First-principles data

Compound, System, Functional, Remark, Result
otherwise H-covered Si(110), "gain peak (mostly the antisymmetric deformation of CH3 bonded to Si) in the infrared difference spectrum (after less before, reacting groups only, field normal to the surface, 20 cm-1 line width) of the step SiH3CH3(g) → SiH3* + CH3* (at two bonded surface atoms (bare Si and bare Si)), 1.3 nm² cell", r2SCAN+rVV10, not checked against measurements; the product may have lower forms, "IR intensity gain per cell, expressed as a single line of equal peak height 1.1 km/mol"
"initially bare Nb(110), after adsorbing 4.3 S per nm²", 0.92 nm² cell, RPBE//r2SCAN+rVV10, r2SCAN+rVV10 missed its lab check on level shifts, "vacuum level relative to the Fermi level 4.82 eV; modification-induced work function change, ΔΦ 0.44 eV"
the reaction SiHBr3* → SiHBr2* + Br* on Si-terminated HfSi(210) (axes b < c < a), -, RPBE//rev-vdW-DF2, not checked against measurements, reaction energy with each species adsorbed separately -0.98 eV
the gas-phase protolysis Nb((CH3)3CN)(N(CH3)2)3 + HI → Nb((CH3)3CN)(N(CH3)2)2I + HN(CH3)2, -, ωB97X-D3(BJ), -, ΔS of reaction at 1 bar and 298 K 31.8 J/(mol K); zero-point vibrational energy contribution to the heat of reaction 17.0 kJ/mol